## Li$_{3}$O$_{5}$V$_{2}$ in #70
r2SCAN+U results
largest local moment: 1.44 μ_B
magnetic polarization J: 0.00 T
ferromagnetic stabilization energy relative to the lowest competing magnetic order: -9 meV per magnetic atom

## CuK$_{4}$O$_{4}$ in #2
r2SCAN results
volume per atom: 17.7 Å³/atom

## V2Os3Si in P-3m1
r2SCAN results
volumetric mass density: 14.68 g/cm^3
E$_{compound}$ − E$_{competing}$ phases: 12 meV atom⁻¹
cohesive energy: 6.78 eV atom⁻¹
electronic DOS g(E$_{F}$): 0.58 per eV per atom

## BaF$_{6}$Pb$_{2}$ in #189
PBE0 results
computed smallest direct band-gap energy E$_{g}$,dir: 5.51 eV
volumetric mass density: 7.42 g/cm^3
E$_{compound}$ − E$_{competing}$ phases: 50 meV atom⁻¹